First-principles data

Task: estimate the r²SCAN+U result for FeTi3Nb2O12 (space group Pmna, orthorhombic).
Answer: shear modulus 87 GPa and Young's modulus E 226 GPa

Task: estimate the r²SCAN result for NaCuSi (space group Pnma).
Answer: intermediate principal plasma energy normalized to the largest 0.84, solar absorptance of a flat surface 49 %, light transmittance τv of a layer of thickness 10 nm under daylight illumination 17 %, −Re(ε)/Im(ε) at a wavelength of 532 nm 0.00, R(532 nm) 55 % and reflectance difference between polarizations at 532 nm 8 points

Task: estimate the r²SCAN result for LiBaIrF6 (space group P2_1/c, monoclinic).
Answer: shear modulus 14 GPa and Young's modulus E 37 GPa

Task: estimate the r²SCAN+rVV10 result for ordered CaSn0.5Ge0.5Te2 (space group Imma, orthorhombic) (non-spin-polarized).
Answer: crystallographic density Dx 5.27 g/cm^3 and cohesion energy 3.73 eV/atom